First-principles data

compound & space group & method & remark & result \\
\hline
Na₂LiCu₃C₆ & R32, no. 155 & DFT (r2SCAN) & - & formation energy per atom 0.2 eV/atom \\
Y₄CuZn & P4/mmm, no. 123 & DFT (PBEsol) & - & atomic volume 25 Å³ per atom \\
La₂TiZnTa₂O₂ & P4̄m2, no. 115 & hybrid DFT (HSE06) & without LO-TO splitting & top zone-centre optical mode 513 cm⁻¹ \\
GaSiP & R3m, no. 160 & SCAN & - & formation energy per atom -0.3 eV/atom \\